Simulation summary

amorphous InGaZnO4, In atom (with a share of the trapped electrons; neighbours O at 2.13, 2.16 and 2.18 Å; nearest metal In at 2.80 Å; 3.43 Å from the defect) at interstitial H (charge -1; as a hydroxyl; nearest metals Zn at 2.2 Å, Ga at 2.4 Å, Ga at 2.6 Å, In at 2.7 Å and Ga at 3.1 Å)
functional: HSE06 on r²SCAN geometries
remark: such values missed their lab check, which had only other elements; a learned potential made the glass; the structure isn't a minimum in HSE06; metals trap two of the electrons, and in HSE06 such forms are almost never as stable as charge +1; includes a lasting rearrangement of the glass
quadrupole coupling constant C_Q of ¹¹⁵In: -280 MHz
quadrupolar asymmetry: 0.81